With r2SCAN, we obtain for a freestanding 3.11 nm thick membrane with (111) surface orientation, made of cubic NiSi2 (Fm-3m) (30 atomic planes, both surfaces ending in Si 0.78 Å above the adjacent Ni plane as cut, current in the [10-1] direction at 300 K, from atomic-sphere projections) a share of the ballistic conductance carried by surface states (over 75% of their weight within 5 Å of the surface) of 15 %.
With HSE06 on r2SCAN geometries, we obtain for an O atom (bonded to 2 In and 1 Ga; 3.27 Å from the defect) at an O vacancy holding one H (charge +1; as H on metal; the missing O was bonded to 2 In and 1 Ga; nearest metals Ga at 1.7 Å, In at 2.1 Å, In at 2.8 Å, Ga at 3.1 Å and Ga at 3.2 Å) in amorphous InGaO_x (In/Ga = 1/1) (remark: such values missed their lab check; a learned potential made the glass) a quadrupole coupling C_Q of ¹⁷O of 5.56 MHz.
Calculations on gaseous SeF2 (name: selenium difluoride) with binary-encounter-Bethe (BEB) theory on Hartree-Fock orbitals with an ωB97M-V threshold (remark: not checked against measurements) yield a peak total electron-impact ionization cross section of 5.27 Å² and an electron energy at the peak of the ionization cross section of 94 eV.
Calculations on AlN(10-10), with one F on each top Al and one H on each top N, after adsorbing 2.2 HF per nm² (surface area of 0.93 nm² per cell) with rev-vdW-DF2//r2SCAN+rVV10 (remark: a rebuilt layer, which a real surface needn't reach) yield a shift of the vacuum level from the unmodified surface (against the potential deep in the slab) of -1.36 eV.
With HSE06, we obtain for Ag_C in 4H-SiC (P63mc) (Wyckoff 2b site, 4-fold coordinated by Si, mean neighbour distance 1.88 Å) (remark: less sure for a partly filled d or f shell; a lower state may be missing; the host's gap may be too narrow) a transition level above valence band (+2/+1) of 1.63 eV, a transition level below conduction band (+2/+1) of 1.51 eV, a transition level above valence band (+1/0) of 2.31 eV, a transition level below conduction band (+1/0) of 0.83 eV, a transition level above valence band (0/-1) of 2.73 eV and a transition level below conduction band (0/-1) of 0.41 eV.
With r2SCAN with a full core hole, we obtain for an O atom (neighbours Ga at 1.90 Å (which has 3 O), Ga at 1.90 Å (4 O), Zn at 2.01 Å (4 O); 2.37 Å from the defect) at an O vacancy (charge 0; the missing O was bonded to 1 Ga and 3 Zn; nearest metals Zn at 2.1 Å, Zn at 2.1 Å, Zn at 2.5 Å, Ga at 2.6 Å and Ga at 3.1 Å) in amorphous indium gallium zinc oxide with an atomic ratio of In:Ga:Zn = 1:3:6 (remark: such values missed their lab check; a learned potential made the glass) a shift of the onset of the O K-edge absorption (relative to the same atom without the defect) of 0.29 eV and a shift of the centroid of the O K-edge absorption (relative to the same atom without the defect) of -0.23 eV.
With ωB97M-V//ωB97X-D3(BJ), we obtain for F atom loss from gaseous C6F14 to form CF3CFCF2CF2CF2CF3 (parent molecule: perfluorohexane) (remark: not checked against measurements) a bond dissociation energy at 0 K of 4.91 eV.
Calculations on wurtzite GaN alloyed with B at 8.33% of the cation sites (biaxially strained (0%) (0001) film, single Ga44B4N48 SQS, coherent polarization reversal through the layered hexagonal phase) with r2SCAN yield a spontaneous polarization (half the charge switched along c) of 137.6 μC/cm².
With HSE06, we obtain for hexagonal La7Pt3 (P63mc) (crystal structure from r2SCAN) a ballistic conductance per area (across the (0001) plane) of 0.250 ×10¹⁵ S/m², a ballistic conductance per area (across the (10-10) plane) of 0.198 ×10¹⁵ S/m², a ballistic conductance per area (across the (11-20) plane) of 0.200 ×10¹⁵ S/m² and a ballistic conductance per area (across the (10-11) plane) of 0.234 ×10¹⁵ S/m².
Calculations on H⁺ release from aqueous [Ru(OH)2(H2O)4]⁺ to form dissolved [Ru(OH)3(H2O)3] with r2SCAN-D4/SMD//B3LYP-D4 with no outer waters and a literature proton hydration energy (remark: the same calculation in ωB97M-V/SMD missed its lab check; the method's mean absolute error on like measurements is 4.0 log units) yield a pKa at 25 °C of 7.6.
Calculations on the reactant complex of the gas-phase ligand exchange NiCp2 + Al(CH3)3 → Ni(CH3)Cp + Al(CH3)2Cp (total spin 1) with ωB97X-D3(BJ) yield a Al-C distance (bond that the reaction forms) of 3.32 Å and a Al-C Mayer bond order (bond that the reaction forms) of 0.08.
Calculations on a Ga atom (bonded to 4 O; 2.98 Å from the defect) at an O vacancy (charge +2; the missing O was bonded to 1 In, 1 Ga and 1 Zn; nearest metals Ga at 2.1 Å, Zn at 2.1 Å, In at 2.5 Å, Ga at 3.0 Å and Zn at 3.4 Å) in amorphous InGaZnO4 with LAK on r2SCAN geometries (remark: such values missed their lab check; a learned potential made the glass) yield a quadrupole coupling C_Q of ⁷¹Ga of -17.2 MHz.
With PBEsol, we obtain for antipolar orthorhombic Pbca Hf0.5Zr0.5O2 with a titanium cation fraction of 25% (zero pressure, one Hf12Zr12Ti8O64 SQS) (remark: not checked against measurements) an energy relative to the polar Pca21 phase of -5.8 meV per formula unit.
Calculations on a single Mo adatom at a close-packed Mo(110) step with Ta occupying half of the edge sites in alternation with PBEsol (remark: the added element's arrangement is assumed) yield an energy at the step's foot relative to the terrace of -0.772 eV.
Calculations on atomic N adsorbed on Al-terminated Al3Ta(110) with rev-vdW-DF2 yield a net Bader charge on the adsorbate of -2.00 e, a work function change on adsorption (one adsorbate per 1.4 nm²) of 0.11 eV and a highest harmonic wavenumber of the adsorbate of 661 cm-1.
With BEEF-vdW on rescaled rev-vdW-DF2 geometries, we obtain for B occupying a single Si vacancy 3.1 Å below the δ-Ni2Si(100) surface with Ni termination (indices refer to a cell with b < a < c) (remark: the same calculation in rev-vdW-DF2 missed its lab check on pure metals; the clean slab may be magnetic) a substitution energy (B taken from gaseous BH3 minus 3/2 H2, Si returned to solid Si) of 0.46 eV.
Calculations on an ordered monolayer of the phosphonic acid C6H6F9O3P (R-PO(OH)2 → RPO3H* + ½ H2, R = 1H,1H,2H,2H-perfluorohexyl) on clean tungsten (110) surface (packing density 3.54 molecules/nm², 1 per supercell) with rev-vdW-DF2 (remark: not checked against measurements) yield a reaction energy per molecule (from the uncoated surface and the gas, negative if favourable) of -2.93 eV, a reaction energy per area (from the uncoated surface and the gas, negative if favourable) of -10.4 eV/nm² and a work function of the uncoated surface of 5.11 eV.
Calculations on monoclinic Hf0.5Zr0.5O2 of space group P21/c doped with Ga at a 6.25% cation-site fraction and F at a 3.12% anion-site fraction (zero pressure, one Hf15Zr15Ga2O62F2 SQS) with HSE06 (remark: not checked against measurements) yield a shortest edge of the pseudocubic cell of 5.135 Å, a middle edge of the pseudocubic cell of 5.157 Å and a longest edge of the pseudocubic cell of 5.328 Å.
With r2SCAN+rVV10, we obtain for t-Hf0.5Zr0.5O2:Ca (P42/nmc) with 3.12% Ca on the cation sublattice and 1.56% charge-compensating V_O on the O sublattice (zero pressure, one Zr16Hf15CaO63 SQS) (remark: not checked against measurements) a Hill bulk modulus of 186 GPa and a Hill shear modulus of 67 GPa.
Calculations on a free pair of neutral calcium and antimony atoms (lowest electronic state found, unrestricted calculation) with scalar-relativistic r2SCAN yield an expectation value of S² (2 Å apart) of 0.76, an expectation value of S² (2.2 Å apart) of 0.76, an expectation value of S² (2.4 Å apart) of 0.84 and an expectation value of S² (2.6 Å apart) of 0.88.
Calculations on the gas-phase dissociation Hthd⁻ → (CH3)3CC(O)CHC(OH)C(CH2)(CH3)2 + H⁻ (parent molecule: 2,2,6,6-tetramethyl-3,5-heptanedione (enol)) with ωB97M-V//ωB97X-D3(BJ) (remark: not checked against measurements; more diffuse functions might bind the anion more; the ion is at best metastable; a dipole-bound anion wouldn't show in this basis) yield a dissociation energy at 0 K of 3.58 eV.
With r2SCAN+rVV10, we obtain for La+Ta co-substituted ZrO2 with the tetragonal P42/nmc structure (cation-site fractions: 12.5% La, 12.5% Ta) (zero pressure, one Zr24La4Ta4O64 SQS) (remark: the tetragonal cell is distorted, and is tetragonal only on average) an effective coordination number of La of 7.9, a mean bond length of La of 2.429 Å, an effective coordination number of Zr of 6.7, a mean bond length of Zr of 2.158 Å, an effective coordination number of Ta of 4.8 and a mean bond length of Ta of 1.948 Å.
Calculations on the formation of [SiCl2]⁻ together with rearranged [NiPr2]⁺ by electron impact on SiCl2(NiPr2)(g) with PBE0-D3(BJ)//ωB97X-D3(BJ) (remark: not checked against measurements) yield a thermochemical threshold energy at 0 K of 6.11 eV.
With transition-state theory on HSE06-D3(BJ)//r2SCAN+rVV10, we obtain for MoCl5 adsorbed on a full inhibitor layer of aniline (bound by aniline + OH* → C6H6N* + H2O; 2.7 per nm²), less one molecule per cell, on amorphous TiO2 with 4.1×10¹⁴ OH/cm² (at a gas pressure of 10 Pa, in a 1.46 nm² simulation cell) (remark: not checked against measurements; one patch of a glass that a learned potential made; with estimated vibrations) a log10 of the equilibrium fractional coverage by the intact molecule, ignoring reactions (400 °C) of -0.3.
Calculations on an excess Co atom in non-crystalline InGaZnO4 (q = +2, midgap Fermi level, mean over the most stable site in each supercell) with PBEsol on r2SCAN geometries (remark: not checked against measurements; a learned potential made the glass; an electronic state is unsure) yield a solution energy (against bulk Co) of -0.84 eV and a solution energy (against a free Co atom) of -6.66 eV.
With r2SCAN on HSE06 geometries, we obtain for C on O's site in MgO (Fm-3m) (charge +2, spin 1, about C2v symmetry, nucleus: Mg with 5 O at 1.90 to 2.16 Å and 1 C at 2.10 Å, 2.1 Å from the atom with the most spin, mean of 2 alike) (remark: this charge is never the stable one) a quadrupole coupling eQVzz/h of ²⁵Mg of 9.66 MHz and a net spin on the atom (in its Voronoi cell) of 0.038 electrons.
With r2SCAN+rVV10, we obtain for a surface Rh atom (bonded to 9 Rh, and to O of the adsorbate; 0.1 Å above the adsorbate-free surface's top heavy atom) beside intact adsorbed SiMe3(OMe) on bare Rh(111) (coverage 1.01 per nm²) a shortest bond length Rh-Rh of 2.69 Å, a longest bond length Rh-Rh of 2.72 Å and a bond length Rh-O (to the adsorbate) of 2.31 Å.
Calculations on the reaction Ta((CH3)3CN)* → Ta* + (CH3)3CN* on N-terminated ε-TaN(10-11) with harmonic transition-state theory on r2SCAN+rVV10//rev-vdW-DF2 (remark: the same calculation in rev-vdW-DF2 missed its lab check on barriers; no saddle, and the path may rise further) yield a log10 of the forward rate constant in s⁻¹ (200 °C) of 0.8, a log10 of the forward rate constant in s⁻¹ (300 °C) of 2.9, a log10 of the forward rate constant in s⁻¹ (400 °C) of 4.4 and a log10 of the backward rate constant in s⁻¹ (300 °C, per site at unit coverages) of 5.3.
Calculations on a surface Ge atom (bonded to H and 2 Ge, and to Cl of the adsorbate; level with the adsorbate-free surface's top heavy atom) beside reacted Cl2 (split into Cl (on Ge) and Cl (on Si)) on Si0.5Ge0.5(100)-2×1 with 1 ML of H (one on every dimer atom) (surface concentration Γ = 0.82 nm⁻²) with r2SCAN on r2SCAN+rVV10 geometries (remark: one random arrangement of the alloy; other products may be lower) yield a Bader charge of Ge (ground state) of 0.75 e and a Bader charge of Ge (with the core hole, counting its charge) of 0.58 e.
Calculations on the gas-phase protolysis Ir(EtCp)(chd) + HCOOH → Ir(HCOO)(chd) + EtCpH (EtCpH: 1-ethylcyclopentadiene, chd: 1,3-cyclohexadiene) with PBE0-D3(BJ)//ωB97X-D3(BJ) (remark: the same calculation in ωB97M-V missed its lab check on transition metals' reaction enthalpies) yield a reaction enthalpy at 298 K of 128.7 kJ/mol.
Calculations on a Cl atom (in Cl4MoO; bonded to Mo, and to Hf of the surface) of reacted MoOCl4 (split into Cl3MoO (on O) and Cl (on Hf)) on a-HfO2 with OH coverage of 6.7 nm⁻² (surface concentration Γ = 0.84 nm⁻²) with HSE06 ΔSCF on r2SCAN+rVV10 geometries (remark: its lab check passed, but had no case like this; one small patch, and a learned potential made the glass; other products may be lower) yield a core-level Cl 2p3/2 binding energy (from the vacuum level of the adsorbate-free surface, calibrated to one measured line) of 202.88 eV.
Calculations on an O atom (bonded to 4 In at 2.20 to 2.26 Å) in amorphous indium gallium zinc oxide with an atomic ratio of In:Ga:Zn = 3:1:1 (quenched, defect-free, sample ID 1) with LAK on r2SCAN geometries (remark: such values missed their lab check; a learned potential made the glass) yield a quadrupole coupling C_Q of ¹⁷O of 2.21 MHz.